Calculated properties

| Compound | Symmetry | Case | Theory | Remark | Ionization energy [eV] |
|---|---|---|---|---|---|
| Li3TaO4 | C2/m | (010) surface, 7.6 Å film | PBEsol | - | 6.79 |
| Bi2Sb2Se3Te3 | - | neutral antisite Bi on the Te sublattice (3-fold site) in a sheet, 20-atom cell | TASK | doubtful | 4.92 |